BaPbNb2O6 (space group P4/mmm), neutral Ba vacancy, 40-atom cell, from the pure elements | DFT-PBEsol (remark: doubtful) | ΔEf 2.4 eV
wurtzite LiBr (space group P6_3mc) | HSEsol | calculated widest DOS gap near the Fermi level EF 6.023 eV | calculated E_LUMO − E_HOMO 6.023 eV [experiment: LiBr (NaCl structure, Fm-3m): band gap 7.6 eV]
β-InSe, two-dimensional (2D) nanosheet, 3L | PBE+D3(BJ) | cleaving energy 0.3 J/m²
In3PSbAs (space group Pmm2) | r2SCAN+D3(BJ) | E_form -0.3 eV atom⁻¹
hafnium sulfide (HfS2), I at the S position (I_S) in a sheet, on 1 of 24 sublattice sites | DFT-PBEsol (remark: doubtful) | substitution energy E_sub 0.6 eV
In2GaAsSb2 (space group Imm2), (010) surface, 13.3 Å film | DFT (LDA) | workfunction 4.7 eV
cesium rubidium chloride (CsRbCl2) (space group P4/mmm), (110) slab, 13.5 Å thick film | DFT-r2SCAN | calculated band gap Eg 5.3 eV
Nb4N5 (space group I4/m), (001) surface, 6.4 Å film | DFT-PBE | electronic density of states near the Fermi level (within about 0.2 eV) 0.357 states/eV per atom
OsSbSe(010) (space group P2_1/c), 6.3 Å thick film | DFT-PBE | CBM depth below vacuum 4.4 eV
TiPd3Si3Ge (space group Pm) | PET-OMAD-S (machine-learned potential) | E_form -0.5 eV atom⁻¹
scandium aluminum indium nitride (Sc4AlInN6) (space group Cm) | vdW-DF-cx | cell volume per atom 11 Å3/atom
SnSiO4 (space group P2) | DFT-PBEsol | a-axis lattice constant 5.747 Å | b-axis length 4.979 Å | c 9.309 Å | β (conventional cell) 91.73 °
Sb3As4P (space group R3m) | DFT-PBE (remark: doubtful: it includes the strain energy of another functional's geometry) | E_form 0.1 eV atom⁻¹
MnAl2O4 spinel (space group Fd-3m), neutral O vacancy (V_O), supercell size: 56 atoms, reference: pure elements | DFT-PBE | ΔEf 5.8 eV
KFeSe2 (space group C2/c), neutral Fe vacancy, 32-atom cell, from the pure elements | MACE-MPA-0 (machine-learned potential) (remark: doubtful: it relaxed to a cell whose proportions differ from the given one's by over 8%) | ΔEf 1.3 eV
Ga (space group Cmce), (010) surface, 3.9 Å film | MS2 | workfunction 4.1 eV [experiment: Ga (Cmce): work function 4.2 eV (metallic)]
β-MoGe2(101) (space group I4/mmm), 15.5 Å thick film | DFT-PBE | electronic density of states near the Fermi level (within about 0.2 eV) 0.482 states/eV per atom
chalcopyrite AgInSe2 (space group I-42d), (110) surface, 6.4 Å film | DFT-PBEsol | calculated direct gap Eg,dir 1.353 eV [experiment: bulk AgInSe2 (chalcopyrite, I-42d): band gap 1.2 eV (direct)]
sodium platinum boride (NaPt3B) (space group P6/mmm), neutral Na vacancy (V_Na) (20-fold site), 30-atom simulation cell | DFT-r2SCAN | electronic density of states near the Fermi level (within about 0.4 eV) 0.281 states/eV per atom
zirconium titanium nitride (ZrTi3N4) (space group Pm-3m), neutral Zr vacancy (V_Zr), supercell size: 32 atoms, reference: pure elements | WC (remark: doubtful: it includes the strain energy of another functional's geometry) | ΔEf 4.0 eV
scandium iron chloride (ScFeCl6), two-dimensional (2D) nanosheet | DFT-PBE | E_form -1.4 eV atom⁻¹
GeIn2Te4, neutral Ge-on-In antisite in a sheet, 28-atom cell, from the pure elements | PET-OMAD-S (machine-learned potential) | ΔEf 0.5 eV
LaNiBN (space group P4/nmm), (100) surface, 3.8 Å film | DFT-r2SCAN (remark: doubtful: it includes the strain energy of another functional's geometry) | surface energy γ 1.6 J/m²
hcp Rh(10-11), 4.2 Å thick film | DFT-PBE | mean nearest-neighbour distance 2.588 Å | extent of the slab's atomic coordinates along the surface normal 2.264 Å | closest atom–atom distance 2.516 Å
indium aluminum oxide (InAlO3) (space group Cc), (010) slab, 6.1 Å thick film | PBE+D3 | CBM depth below vacuum 4.3 eV
manganese iron telluride (MnFeTe2) (space group P-4m2), two-dimensional (2D) nanosheet, 1 monolayer | DFT (LDA) | electronic density of states near the Fermi level (within about 0.2 eV) 0.565 states/eV per atom | spin polarization around the Fermi energy 56.17 % | maximum site-projected spin moment 2.420 μ_B
intermetallic Pd3Ag(100) (space group I4/mmm), 7.8 Å thick film | DFT-PBE | workfunction 4.8 eV
zinc-blende AlP (space group F-43m), (110) surface, 5.8 Å film | DFT-PBE | VBM depth below vacuum 5.6 eV
intermetallic RhCuAl2(110) (space group P4/mmm), 4.2 Å thick film | DFT-PBEsol | electronic density of states near the Fermi level (within about 0.2 eV) 0.587 states/eV per atom
Sr2SbVO6 (space group Fm-3m) | PET-OMat-S (machine-learned potential) | cell volume per atom 13 Å3/atom
Ni(110), 18.4 Å thick film | DFT-PBEsol | surface energy γ 2.7 J/m² [experiment: Ni (fcc, Fm-3m): mean surface energy 1.8 J/m²]
Pt2Mo-type MoNi2(110), 10.5 Å thick film | MACE-MPA-0 (machine-learned potential) | surface energy γ 2.3 J/m²